Calculated properties

r2SCAN run on ZrO(OH)₂ (#14) finished: compression modulus = 84 GPa
r2SCAN+rVV10 run on Ta2WMo2O14 (P-1) finished: compression modulus = 34 GPa